Computed values

1. ZrTiZnIn [P4mm, no. 99]: r2SCAN ρ<sub>0λ</sub> within the basal plane 10.81 10⁻¹⁶ Ω m², ρλ along the c-axis 29.37 10⁻¹⁶ Ω m²
2. Cs<sub>2</sub>K<sub>2</sub>ZnP<sub>2</sub> [R-3m, no. 166]: PET-MAD-S 1.6 (machine-learned potential) average volume per atom 38 Å3/atom
3. B20 PtAl [P2<sub>1</sub>3, no. 198]: TPSS average volume per atom 15 Å3/atom
4. Si<sub>6</sub>GeCSn<sub>4</sub> [C2, no. 5]: optB88-vdW computed energy gap 0.0 eV
5. YHfN2 [R-3m]: r2SCAN ρ<sub>0λ</sub> within the basal plane 12.49 10⁻¹⁶ Ω m², ρλ along the c-axis 10.81 10⁻¹⁶ Ω m²
6. CoBiSe [Pmn2<sub>1</sub>, no. 31], at the lattice parameters of CoBiTe: HSE06 lowest optical phonon frequency at Γ (imaginary shown as negative) 78.73 cm^-1
7. NiY<sub>2</sub>GeO<sub>6</sub> [R-3, no. 148]: r2SCAN average volume per atom 11 Å3/atom
8. Al<sub>2</sub>BAs<sub>3</sub> [I-4m2, no. 119]: PET-OMAD-S (machine-learned potential) Hill shear modulus 47.27 GPa, VRH Young's modulus 118.9 GPa, C<sub>11</sub> 148.1 GPa, C<sub>12</sub> 30.42 GPa, C<sub>13</sub> 59.20 GPa, C<sub>33</sub> 147.0 GPa